First-principles data

DFT (r2SCAN) run on KLiCdO2 in #12 finished: G-modulus = 19.6 GPa, Young modulus = 52.6 GPa
AFQMC on cohesion (with the RPA's size correction) run on calcium diazide in #70 finished: atomisation energy per atom calculated with AFQMC = 4.51 eV atom⁻¹, correlation fraction of the cohesive energy (E_coh^corr/E_coh) = 60 %
r2SCAN+U run on defect chalcopyrite cadmium gallium sulfide in #82 finished: G-modulus = 23 GPa, Young modulus = 59 GPa
DFT (r2SCAN) run on Al4B6O15 in R3 finished: G-modulus = 80 GPa, Young modulus = 195 GPa
the RPA on a reaction (on r2SCAN's orbitals) run on K2MgH4 in #139 finished: RPA decomposition energy per H2 released = 1.25 eV per molecule
DFT (r2SCAN) run on Nd3Cu3Bi4 in #220, (411)-oriented surface finished: surface energy σ = 0.96 J/m^2
DFT (r2SCAN) run on scheelite hafnium germanate finished: bulk modulus B = 238 GPa [expt.: bulk modulus = 242 GPa]
diffusion Monte Carlo on cohesion (with LDA's fixed nodes, against r2SCAN) run on sodium iodate in #160 finished: DMC correction to the cohesive energy = -0.12 eV atom⁻¹
DFT (r2SCAN) run on MnIr2 in #63 finished: magnetization M = 0.00 μ_B/atom
diffusion Monte Carlo on cohesion (with LDA's fixed nodes, against r2SCAN) run on Li4ScF7 in #216 finished: DMC correction to the cohesive energy = 0.05 eV atom⁻¹
the RPA on formation and cohesion (on r2SCAN's orbitals) run on Pt2Te in #194 finished: cohesive energy E_coh from ACFDT-RPA = 4.61 eV atom⁻¹, E_f (RPA) = -0.153 eV atom⁻¹
r2SCAN with spin-orbit coupling run on In2Se2S in #160 finished: Rashba-like share of the spin pattern at the bottom of the conduction band (r2SCAN meta-GGA) = 100 %, fraction of the CBM spin texture along a single axis (r2SCAN) = 50 %, overall proportion of CBM spin polarization along one axis from r2SCAN = 50 %, valley splitting energy at the top of the valence band with the r2SCAN meta-GGA = 0.000 meV
DFT (r2SCAN) run on Mn6Co5Ga in #65, (132)-oriented surface finished: vacuum work function = 4.31 eV
DFT (r2SCAN) run on Zr4Co2In5 in #10 finished: mass per unit volume = 7.86 g cm⁻³, formation energy with respect to competing phases = -8 meV atom⁻¹, energy of cohesion = 4.42 eV atom⁻¹, Fermi-level density of states = 0.34 per eV per atom
DFT (r2SCAN) run on Co20Al3B6 in Fm-3m finished: magnetization M = 0.80 μ_B/atom [expt.: saturation moment per atom = 0.462 μB (tau (Cr23C6 type), per Co atom, extrapolated to 0 K and infinite field)]
DFT (r2SCAN) run on Sc4SiS2 in Cmmm finished: magnetization M = 0.00 μ_B/atom